Computed values

* Cs$_2$Sn$_2$Te$_5$S (space group P1, no. 1): PET-OMat-S (machine-learned potential) volume 44.1 Å³ per atom
* B$_7$P$_2$N$_3$Sb$_2$ (space group R3m, no. 160): PET-MAD-S 1.6 (machine-learned potential) formation energy 0.23 eV per atom
* A15 Ta$_3$Sn, -3.6% biaxial strain in the (001) plane, other dimensions held: optB88-vdW computed band gap 0.00 eV [experiment: unstrained Ta3Sn (A15, Pm-3n): band gap = 0 eV (a metal, no gap)]
* Sr$_4$SeTe$_3$ (space group Cmmm, no. 65): r²SCAN (remark: without LO-TO splitting) highest zone-center phonon frequency 159 cm⁻¹
* Ca2PdNiZn (space group Imm2): HSE06 elastic Debye temperature 290.8 K
* MgLaAgAu (space group R3m, no. 160): WC formation energy -0.52 eV per atom
* La2Ga2TeSe3 (space group Pm): HSE06 formation energy -1.49 eV per atom
* In$_3$BAs$_3$Sb (space group Pm, no. 6): r²SCAN density 5.598 g/cm³, mean distance to the nearest neighbour 2.407 Å, lattice constant a 7.286 Å, lattice constant b 4.138 Å, lattice constant c 7.349 Å, β of the conventional cell 110.1 °